Computed values

compound, space group, case, theory, remark, result
ordered Mg₀.₂Zn₀.₈Se, "I-4m2, tetragonal", -, r2SCAN, -, static dielectric constant ε_0 8.9
Ta₃Mo₅, "Fmmm, orthorhombic", -, HSE06, -, heat of formation -0.12 eV/atom
SnSb₂Te₄, "R-3m, rhombohedral", "under biaxial strain of +2.4% in the (0001) plane, other dimensions fixed", r²SCAN+rVV10, -, average nearest-neighbor distance 3.088 Å; shortest Sn–neighbor distance in the first coordination shell 3.165 Å; longest Sn bond length in the first coordination shell 3.165 Å
W3In, Pm-3n, -, HSE12s, -, "near-Fermi-level density of states (DOS, window half-width ≈ 0.2 eV) 0.358 states/eV per atom; modulus of rigidity (Hill average) 122.4 GPa; Young's modulus (Voigt–Reuss–Hill average) 318.2 GPa; elastic stiffness constant C11 521.2 GPa; elastic stiffness constant C12 138.0 GPa; elastic stiffness constant C44 89.91 GPa"
SrCu₂O₂, "I4₁/amd, tetragonal", -, PBEsol, without LO-TO splitting, highest-frequency Γ mode without LO–TO splitting 612 1/cm
CaScCo₂Pb₂, "P-3m1, trigonal", -, PET-OMat-S (machine-learned potential), -, cell volume per atom 21.5 Å³ per atom
Bi2N, I41/amd, -, r²SCAN+rVV10, -, "near-Fermi-level density of states (DOS, window half-width ≈ 0.2 eV) 0.344 states/eV per atom"
HfTiS₂Se₂, "C2/m, monoclinic", -, HSE06, -, computed E_gap 0.62 eV